ordered ScIn₀.₅Ga₀.₅ (No. 225) by the RPA on formation and cohesion (on PBEsol's orbitals) => cohesive energy E_coh from ACFDT-RPA 3.56 eV/atom
Na2PtH6 (Fm-3m) by DFT-r2SCAN => average volume per atom 10.7 Å³/atom